We ran r²SCAN+rVV10 with HSE06 band edges on antisite arsenic on the selenium sublattice (As_Se) in rhombohedral Ga4HgAs4Se [No. 160] (under the most favorable growth conditions for the defect) and found that its formation energy E_f of the defect with charge +1 for a Fermi level at the top of the valence band is 1.18 eV, its formation energy E_f of the defect with charge 0 for a Fermi level at the top of the valence band is 0.95 eV and its formation energy E_f of the defect with charge -1 for a Fermi level at the top of the valence band is 1.17 eV.

We ran r2SCAN meta-GGA on hexagonal Zn3Pt2La(10-11) [No. 191] (top layer Zn, then Pt) and found that its WF is 4.21 eV.

We ran HSE06 hybrid DFT on the phosphorus–scandium complex (P_N–Sc_Ga) in wurtzite gallium nitride and found that its net magnetic moment of the defect with charge +1 is 1 Bohr magnetons and its net magnetic moment of the defect with charge 0 is 0 Bohr magnetons.

We ran HSE06 hybrid DFT on the fluorine–scandium complex (F_O–Sc_Hf) in orthorhombic hafnia [No. 29] (remark: the host may rearrange around Sc_Hf(+1)) and found that its binding energy E_b for Fermi level at the host's own trapped hole's level (positive if bound) is 0.07 eV.

We ran r²SCAN+rVV10 with HSE06 band edges on a vacant selenium site (Va_Se) in β-indium monoselenide [No. 194] (under the most favorable growth conditions for the defect) and found that its defect formation enthalpy with the Fermi energy at midgap is 1.27 eV.

When a neutral vacant magnesium site (Va_Mg) in orthorhombic ordered Mg0.75Cd0.25O [No. 31] (Wyckoff position 4b (0.25, 0.66, 0.0), in the Mg-rich limit) is calculated with r2SCAN meta-GGA, the defect formation energy is 9.34 eV.

We ran r2SCAN meta-GGA on perovskite TiYO3 [No. 62] and found that its magnetic moment on the titanium atom is 0.65 Bohr magnetons. Measurements on it find an ordered moment of 0.77 μB (powder, for Ti, low temperature, neutron diffraction).

We ran r²SCAN with HSE06 band edges on P on In's site in InAl2P3 [Cc] (remark: further charges may be stable) and found that its number of unpaired electrons in the +2 charge state is 0.00, its number of unpaired electrons in the +1 charge state is 1 and its number of unpaired electrons in the 0 charge state is 0.00.

When the calcium–vacancy complex (Ca_Al–Va_Al) in alpha-aluminum oxide [No. 167] is calculated with PBE0 (remark: Ca_Al–v_Al(0) can rearrange into a lower defect; Ca_Al–v_Al can rearrange into a lower defect; the host may rearrange around v_Al(+1); v_Al can rearrange into a lower defect), the binding energy E_b for (Ca_Al–Va_Al)[0] from Ca_Al[-] + Va_Al[+] (positive if bound) is 1.53 eV.

We ran r2SCAN meta-GGA on spinel zinc aluminum selenide(100) (top layer a half-occupied layer of Zn, then 2 Se, from the bulk band edges) and found that its electron affinity (EA) is 4.03 eV.

When rhombohedral Cu3O2(01-12) [No. 166] (top layer Cu, then O) is calculated with r2SCAN meta-GGA, the WF is 5.67 eV.

We ran r²SCAN+rVV10 on monoclinic TaMnS4 [No. 12] and found that its shortest Mn–S distance is 2.39 Å and its shortest Ta–S distance is 2.41 Å.

We ran HSE06 hybrid DFT on the phosphorus–vacancy complex (P_Si–Va_Ge) in zinc-blende Si0.5Ge0.5 (atomically ordered alloy) (remark: P_Si–v_Ge(0) can rearrange into a lower defect) and found that its net magnetic moment of the defect with charge 0 is 1 Bohr magnetons.

When a sulfur dopant on a phosphorus site (S_P) in monoclinic magnesium tetraphosphide [No. 14] (atomic position 4e: 0.25, 0.21, 0.75) is calculated with r²SCAN with HSE06 band edges, the zero-phonon line for hole capture in charge state 0 is 1.03 eV, the structural relaxation energy after a defect of charge 0 captures a hole is 0.58 eV, the mean phonon energy E_ph for capture of a hole by the 0 charge state is 25 meV, the Huang–Rhys factor (lower bound) for hole capture in the 0 charge state is 23.6, the classical activation energy for non-radiative capture of a hole by the defect with charge 0 is 0.09 eV and the peak emission energy E_em for hole capture at charge 0 (if radiative) is 0.45 eV.

We ran r²SCAN+U on a substitutionally disordered alloy of SrV0.5Ru0.5O3 [No. 221] and found that its average vanadium–oxygen nearest-neighbour (NN) separation is 1.93 Å and its average ruthenium–oxygen nearest-neighbour (NN) separation is 1.98 Å.

We ran r²SCAN+rVV10 on SrV2O2F8 [C2/m] and found that its basal spacing of the crystal is 6.47 Å and its shortest distance between atoms in adjacent layers is 2.72 Å.

When cubic CaBa2TeO6(110) [No. 225] (top layer 2 O, then Ba2CaTeO2, from the bulk band edges) is calculated with r2SCAN meta-GGA, the ionisation energy is 6.01 eV.

When a dilute Sn solute in ErPdAs [Pnma] is calculated with r2SCAN meta-GGA (remark: it replaces As; with a chemical potential of -0.84 eV for the replaced atom), the enthalpy of solution from the pure element is 0.69 eV.

We ran r2SCAN meta-GGA on the (110) surface of Ta3NbC4 [Cmmm] (ending in half a plane of TaNb over 2 C) and found that its outward shift δz of outer Ta atoms with respect to mid-slab is -0.30 Å and its outward shift δz of outer Nb atoms with respect to mid-slab is -0.29 Å.

We ran r²SCAN+rVV10 on the (100) surface of CsSCN [Pnma] (ending in S over CsC) and found that its surface energy is 0.22 J m⁻².

When the vacancy–hydrogen complex (Va_Te–H_i) in cubic cadmium telluride is calculated with r2SCAN meta-GGA, the binding energy E_b for (Va_Te–H_i)[3+] from Va_Te[2+] + H_i[+] (positive if bound) is -0.54 eV, the binding energy E_b for (Va_Te–H_i)[+] from Va_Te[0] + H_i[+] (positive if bound) is 1.51 eV and the binding energy E_b for (Va_Te–H_i)[-] from Va_Te[0] + H_i[-] (positive if bound) is 1.32 eV.

We ran r2SCAN meta-GGA on cubic Co16Nb6Si7(110) [No. 225] (top layer 2 Co, then 2 Nb) and found that its WF is 4.45 eV.

When a vacant tellurium site (Va_Te) in rhombohedral InCdSbTe [No. 160] is calculated with r²SCAN+rVV10 with HSE06 band edges (remark: further charges may be stable), the zero-phonon line for hole capture in charge state +1 is 0.53 eV, the structural relaxation energy after a defect of charge +1 captures a hole is 0.62 eV, the mean phonon energy E_ph for capture of a hole by the +1 charge state is 8 meV, the Huang–Rhys factor (lower bound) for hole capture in the +1 charge state is 82.4 and the classical activation energy for non-radiative capture of a hole by the defect with charge +1 is 0.00 eV.

When tetragonal CdPd5P(001) [No. 123] (top layer 2 Pd, then P) is calculated with r2SCAN meta-GGA, the WF is 5.01 eV.